DFT results

Within MS2, trigonal HfN$_3$VZr (No. 164) (P-3m1 ordering, 33% unlike pairs) is found to have a DOS near E$_F$ (about ±0.4 eV) of 0.525 states/eV per atom.